First-principles data

With DFT-r2SCAN, we obtain for cubic Ti3NiAl2O [Fd-3m] a density of 4.99 g/cm³, an energy above competing phases of -45 meV/atom, a cohesive energy of 5.36 eV/atom and a states at Fermi level of 0.52 per eV per atom.
Calculations on La2InTe [Cmcm] with DFT-HSE06 yield a density of 6.45 g/cm³ and an energy above competing phases of -4 meV/atom.
With DFT-r2SCAN, we obtain for Ca4ZrTi3Ge4O20 [P-1] a density of 4.23 g/cm³, an energy above competing phases of 5 meV/atom and a cohesive energy of 6.03 eV/atom.
With DFT-r2SCAN, we obtain for cubic Nb3Bi [Pm-3n] a density of 10.56 g/cm³, an energy above competing phases of -5 meV/atom, a cohesive energy of 5.44 eV/atom and a states at Fermi level of 0.31 per eV per atom.
With DFT-PBEsol, we obtain for Hf2Pd2In [P4/mbm] a density of 12.24 g/cm³, an energy above competing phases of 12 meV/atom and a states at Fermi level of 0.50 per eV per atom.
Calculations on HfRe [Pm-3m] with DFT-r2SCAN yield a density of 17.45 g/cm³, an energy above competing phases of 20 meV/atom, a cohesive energy of 7.29 eV/atom and a states at Fermi level of 0.66 per eV per atom.
With DFT-r2SCAN, we obtain for cubic Nb6RhAu [Pm-3] a density of 10.23 g/cm³, an energy above competing phases of 2 meV/atom, a cohesive energy of 6.15 eV/atom and a states at Fermi level of 0.87 per eV per atom.
Calculations on tetragonal Cu4TiSe4 [I-42m] with r2SCAN+rVV10 yield a density of 5.88 g/cm³, an energy above competing phases of -8 meV/atom and a cohesive energy of 4.15 eV/atom.
With DFT-r2SCAN, we obtain for monoclinic Li5ReO5 [C2/m] a density of 4.86 g/cm³, an energy above competing phases of 41 meV/atom and a cohesive energy of 4.71 eV/atom.
Calculations on CuGeAsTe [Pmn21] with DFT-r2SCAN yield a density of 5.78 g/cm³, an energy above competing phases of 16 meV/atom, a cohesive energy of 3.31 eV/atom and a states at Fermi level of 0.14 per eV per atom.
Calculations on rhombohedral InGeTe3 [R-3] with r2SCAN+rVV10 yield a density of 5.93 g/cm³, an energy above competing phases of -25 meV/atom and a cohesive energy of 3.09 eV/atom.
Calculations on rhombohedral Zr2PTe2 [R-3m] with optB86b-vdW yield a density of 6.32 g/cm³, an energy above competing phases of -37 meV/atom and a states at Fermi level of 0.41 per eV per atom.
Calculations on Ca3Al3N5 [P-1] with DFT-r2SCAN yield a density of 3.10 g/cm³, an energy above competing phases of -6 meV/atom and a cohesive energy of 5.12 eV/atom.
With DFT-r2SCAN, we obtain for tetragonal SrNi2As2 [I4/mmm] a density of 6.50 g/cm³, an energy above competing phases of -10 meV/atom, a cohesive energy of 4.09 eV/atom and a states at Fermi level of 0.63 per eV per atom.
Calculations on orthorhombic strontium pyroantimonate [Imma] with r2SCAN+U yield a density of 5.87 g/cm³ and an energy above competing phases of -52 meV/atom.
With vdW-DF-cx, we obtain for rhombohedral Bi2GeTe4 [R-3m] a density of 7.50 g/cm³ and an energy above competing phases of 4 meV/atom. Experiment gives it a density of 7.512 g/cm³ (trigonal, calculated from X-ray cell).